Simulation summary

amorphous SiO2 with 4.1×10¹⁴ OH/cm², HCOOH adsorbed, lateral cell area: 1.45 nm² | transition-state theory on HSE06-D3(BJ)//r2SCAN+rVV10 (remark: not checked against measurements; one patch of a glass that a learned potential made; the slab has a lower form) | Arrhenius desorption activation energy of the intact molecule at 250 °C: 0.79 eV | common logarithm of k_des in s⁻¹ for the molecularly adsorbed species leaving intact at 150 °C: 7.8 | common logarithm of k_des in s⁻¹ for the molecularly adsorbed species leaving intact at 250 °C: 9.7 | common logarithm of k_des in s⁻¹ for the molecularly adsorbed species leaving intact at 350 °C: 10.9 | common logarithm of k_des in s⁻¹ for the molecularly adsorbed species leaving intact at 450 °C: 11.7